Calculations on Fm-3m BaF2(110) on P-43m Cu3TaS4(110) with r2SCAN+rVV10 with HSE06 band edges yield a valence offset (film less substrate) of -3.83 eV and a conduction offset (film less substrate) of 2.16 eV.
Calculations on Fd-3m MgAl2O4(111) on P63/mmc WSe2(0001) with r2SCAN+rVV10 with HSE06 band edges yield a valence offset (film less substrate) of -0.504 eV and a conduction offset (film less substrate) of 5.35 eV.
Calculations on Fm-3m Xe(111) on P-3m1 SrMg2Bi2(0001) with r2SCAN+rVV10 with HSE06 band edges yield a valence offset (film less substrate) of -4.79 eV and a conduction offset (film less substrate) of 1.62 eV.
Calculations on PtS(101) with a KI(100) overlayer with r2SCAN+rVV10 with HSE06 band edges yield a valence offset (film less substrate) of -1.79 eV and a conduction offset (film less substrate) of 1.35 eV.